Simulation summary

At the r²SCAN+rVV10 level, C17H19IN2O [P-1, no. 2] shows an energy offset between the first and second valence bands of 0.01 eV.

According to HSE06 hybrid DFT, Cs2Al(NO3)5 [P3121, no. 152] has a theoretical band gap of 5.1 eV.

According to r2SCAN meta-GGA, Ca2Cu3Ga4Si [P-4m2, no. 115] has a shortest Cu–Ga distance of 2.41 Å, a shortest Ga–Si distance of 2.51 Å and a shortest Ca–Cu distance of 3.09 Å.

At the r2SCAN meta-GGA level, Fr2LiScF6 [Fm-3m] shows an energy above hull (E_hull) of 50 meV per atom, a calculated density of 5.93 g/cm3 and a spin-orbit-corrected formation energy per atom of -3.496 eV per atom.

At the r²SCAN+rVV10 shifted to the HSE06 gap level, BaSrMgSe3 [Pnma, no. 62] shows a static index of refraction (electronic only) of 2.23, a clamped-ion dielectric permittivity ε(∞) of 4.98, an index of refraction at 589 nm of 2.34, an optical birefringence (λ → ∞) of 0.023, a birefringence (λ = 589 nm) of 0.030 and an Abbe number of 15.

At the r2SCAN meta-GGA level, CaLaGa2 [Amm2, no. 38] shows an elastic modulus c44 of 25.0 GPa, an elastic modulus c55 of 29.3 GPa and an elastic modulus c66 of 46.5 GPa.

According to r2SCAN meta-GGA, Ni5ZnB2 [Immm, no. 71] has an E_form of -0.2 eV per atom.

According to r²SCAN+rVV10, ordered AgGaTe0.5Se1.5 [C2, no. 5] has an effective hole mass along a direction tilted 18° from the normal to the b–c plane of 0.27 mₑ, an effective hole mass parallel to b of 0.71 mₑ and an effective mass of holes at 18° to the c-axis of 0.86 mₑ.

According to r2SCAN meta-GGA, CaMg5S6 [C2/m, no. 12] has an occupation n_3p per S atom of 5.5 and a barycentre of the filled part of the S 3p band referenced to the valence band edge Ev of -1.93 eV.

According to r²SCAN+SOC, GaC4N2H4Cl3 [C2/c] has a spin splitting ΔEVB of 0.00 meV, a linear-in-k valence-band spin-splitting parameter of 0.00 eV Å, a spin splitting of the conduction band of 0.00 meV and a linear spin-splitting coefficient of the conduction band of 0.00 eV Å.

According to r2SCAN meta-GGA, Ba4MnPa3O12 [Im-3m, no. 229] has a volume-normalized absorption cross section of a small nanosphere in water (400–700 nm) of 0.88 μm²/μm³ and a volume-normalized absorption cross section of a small nanosphere in water (700–1350 nm) of 0.25 μm²/μm³.

According to r²SCAN+rVV10 shifted to the HSE06 gap, PbCN2 [Pnma] has a static index of refraction (electronic only) of 2.38, a clamped-ion dielectric permittivity ε(∞) of 5.68, an index of refraction at 589 nm of 2.53, an optical birefringence (λ → ∞) of 0.648, a birefringence (λ = 589 nm) of 0.777 and a direct optical absorption onset E_onset at 1 μm⁻¹ of 2.97 eV.

At the r2SCAN meta-GGA level, U2Co3Ge [P63/mmc, no. 194] shows a ρλ along the worst axis of 23.4 ×10⁻¹⁶ Ω m².

According to r2SCAN meta-GGA, SrRhO3 [I4/mcm, no. 140] has a color coordinate L* of 71, an a* coordinate in CIELAB color space of -3, a colour coordinate b* of 14 and a chroma C* of 14.

At the r²SCAN+rVV10 shifted to the HSE06 gap level, K5H4Br [R-3m, no. 166] shows a static index of refraction (electronic only) of 1.60, a clamped-ion dielectric permittivity ε(∞) of 2.56, an index of refraction at 589 nm of 1.64, an optical birefringence (λ → ∞) of 0.009, a birefringence (λ = 589 nm) of 0.010 and an Abbe number of 21.

At the r2SCAN meta-GGA level, Ta4BTe5 [C2/m, no. 12] shows a mean Bader basin volume V_Bader of Ta of 14.9 Å^3, a mean Bader basin volume V_Bader of B of 13.0 Å^3 and a mean Bader basin volume V_Bader of Te of 31.7 Å^3.

According to r²SCAN+rVV10, K3MgBr5 [I4/mcm, no. 140] has a DOS effective mass md* of the conduction band of 0.36 mₑ, a conduction band effective density of states Nc at 300 K of 5.4e+18 cm^-3, an energy separation to the next conduction band of 1.70 eV, an effective mass of holes of 2.6 mₑ, a hole DOS effective mass of 2.2 mₑ and an effective density of states for holes at T = 300 K of 8.2e+19 cm^-3.

At the r²SCAN+rVV10 level, K2CaHgSb2 [Ibam, no. 72] shows an occupation n_3p per K atom of 6.0, a barycentre of the filled part of the K 3p band referenced to the valence band edge Ev of -14.49 eV, an occupation n_5d per Hg atom of 10, a barycentre of the filled part of the Hg 5d band referenced to the valence band edge Ev of -6.66 eV, an occupation n_5s per Sb atom of 1.8 and a barycentre of the filled part of the Sb 5s band referenced to the valence band edge Ev of -8.27 eV.

According to r2SCAN meta-GGA, Pt2AgIn2 [P4/mbm, no. 127] has a Pt 5d PDOS at EF (states/eV/Pt atom) of 0.24, an Ag 4d PDOS at EF (states/eV/Ag atom) of 0.040, an In 5s PDOS at EF (states/eV/In atom) of 0.065 and an In 5p PDOS at EF (states/eV/In atom) of 0.31.

At the r2SCAN meta-GGA level, CaGeO3 [C2/c, no. 15] shows a DOS effective mass md* of the conduction band of 0.45 mₑ, a conduction band effective density of states Nc at 300 K of 7.5e+18 cm^-3, an energy separation to the next conduction band of 1.49 eV, an effective mass of holes of 3.2 mₑ, a hole DOS effective mass of 3.9 mₑ and an effective density of states for holes at T = 300 K of 1.9e+20 cm^-3.

At the r2SCAN meta-GGA level, K2AmTe3O12 [R-3m, no. 166] shows a size of the spin moment per americium atom with spin-orbit interaction included of 4.38 μB.

At the r2SCAN meta-GGA level, Hf6Co5Ru [Immm] shows a shortest Hf–Co distance of 2.74 Å and a shortest Hf–Ru distance of 2.76 Å.

According to r²SCAN shifted to the HSE06 gap, RbB3O5 [P212121, no. 19] has a direct optical absorption onset E_onset at 1 μm⁻¹ of 7.89 eV, a theoretical offset of the absorption onset above the band gap of 0.55 eV, a direct optical absorption onset E_onset at 10 μm⁻¹ of 8.76 eV, a direct-transition absorption coefficient α(589 nm) of 0.00 per μm and a theoretical maximum power conversion efficiency of a 0.5 μm thick solar cell from direct absorption of 0.0 %.

At the r2SCAN meta-GGA level, LaPtGaSi [Cmcm, no. 63] shows an E_form of -1.1 eV per atom.

At the r²SCAN+U level, RbNiVO4 [R-3, no. 148] shows a Ni NQCC (absolute value) of 1.43 MHz, a highest NQR transition frequency for Ni of 0.716 MHz, an electric field gradient Vzz at V of -1.10 ×10²¹ V/m², a V-site field-gradient asymmetry parameter of 0.00, a V NQCC (absolute value) of 1.38 MHz and a highest NQR transition frequency for V of 0.296 MHz.

According to r2SCAN meta-GGA, V2RuGa [Immm, no. 71] has a shear modulus of elasticity of 87.0 GPa, a Young's modulus of 224 GPa, a Poisson ratio of 0.28, a calculated density of 8.39 g/cm3, a bulk modulus under hydrostatic loading of 170 GPa and a universal anisotropy index A^U of 0.54.

According to r2SCAN meta-GGA, ZrTi2Fe9 [R-3m] has a volume magnetization μ0M of 1.27 T and a spin polarization of the density of states at the Fermi level of -8 %.

According to r2SCAN meta-GGA, Co3Ni [Pmm2, no. 25] has a shear modulus of elasticity of 95.9 GPa, a Young's modulus of 252 GPa, a Poisson ratio of 0.31, a calculated density of 9.22 g/cm3, a bulk modulus under hydrostatic loading of 227 GPa and a universal anisotropy index A^U of 0.39.

According to r2SCAN meta-GGA, KTl3Zn2F8 [P-3m1, no. 164] has a shortest Zn–F distance of 1.89 Å, a shortest Tl–F distance of 2.37 Å and a shortest K–F distance of 2.55 Å.

According to r2SCAN meta-GGA, ZrNi2Ga3 [P6/mmm] has a color coordinate L* of 75, an a* coordinate in CIELAB color space of 1, a colour coordinate b* of 2 and a chroma C* of 2.

According to r2SCAN meta-GGA, Sr2Au3InGe4 [P-4m2, no. 115] has a wavelength of the reflectance dip of 400 nm and a minimum reflectance of the dip of 46 %.

According to HSE06 hybrid DFT, Na5Ni6O12 [P1, no. 1] has a max abs(m) in Ni atomic spheres of 0.89 μB and a max abs(m) in O atomic spheres of 0.14 μB.